First-principles data

Task: estimate the CHGNet 0.3.0 (machine-learned potential) result for K2Se3 [Cmc21] (-3% biaxial strain in the (010) plane, other dimensions held) (remark: doubtful: it relaxed to a cell whose proportions differ from the given one's by over 8%; without LO-TO splitting).
Answer: highest zone-center phonon frequency 168 cm⁻¹

Task: estimate the WC result for W2Mo5 [C2/m] (-1.5% uniaxial strain along [001], other dimensions held).
Answer: density of states within about 0.2 eV of the Fermi level 0.564 states/eV per atom, energy relative to the unstrained cell 5.266 meV/atom and uniaxial stress, positive in tension -7.463 GPa

Task: estimate the GGA-PBE result for Li2Cd2NAs [R3m] (at 5 GPa).
Answer: volume 16.0 Å³ per atom

Q: What does GGA-PBE give for P2O5 [Fdd2]?
A: The hole mass (harmonic mean over directions) is 4.381 m_e.

Task: estimate the PET-OMat-S (machine-learned potential) result for LiNd2AgAs4 [P-4m2] (remark: without LO-TO splitting).
Answer: highest zone-center phonon frequency 344 cm⁻¹

Q: What does PET-OMAD-S (machine-learned potential) give for Ca2CdSnS4 [P4/mmm] (remark: without LO-TO splitting)?
A: The highest zone-center phonon frequency is 257 cm⁻¹.

Q: What does RPBE give for MoW3 [Fm-3m] (remark: doubtful: the k-mesh, or the interpolation on it, may be too coarse)?
A: The density of states at the Fermi level is 0.535 states/eV per atom and the mean Fermi velocity is 4.828 10⁵ m/s.

Task: estimate the HSE06 hybrid DFT result for Ge2Y2Te5 [P-3m1].
Answer: calculated band gap 1.23 eV

Q: What does r2SCAN meta-GGA give for half-Heusler MgPtSb?
A: The lowest optical phonon at the zone centre (negative if imaginary) is 135.0 cm⁻¹.

Q: What does GGA-PBE give for TaNbBi2 [C2]?
A: The volume is 23.3 Å³ per atom.

Q: What does WC give for MoRuSiGe [Pmm2]?
A: The density of states within about 0.4 eV of the Fermi level is 0.687 states/eV per atom.

Q: What does GGA-PBEsol give for Fe7Ni [C2/m] (+1.6% uniaxial strain along [100])?
A: The density of states within about 0.2 eV of the Fermi level is 0.866 states/eV per atom, the spin polarisation near the Fermi level is -10.16 % and the largest spin moment on one atom is 2.528 μB.

Task: estimate the GGA-PBE result for Ca2SnTiO6 [Pmm2] (remark: doubtful).
Answer: hole mass (harmonic mean over directions) 1.721 m_e

Q: What does Stillinger-Weber (force field) give for a 2D sheet of WS2 (remark: without LO-TO splitting)?
A: The highest zone-center phonon frequency is 486 cm⁻¹.

Q: What does PET-OMAD-S (machine-learned potential) give for CdHgSe2 [P3m1] (remark: without LO-TO splitting)?
A: The highest zone-center phonon frequency is 180 cm⁻¹.

Q: What does HSEsol give for AlInAs2 [P3m1]?
A: The calculated band gap is 0.00 eV.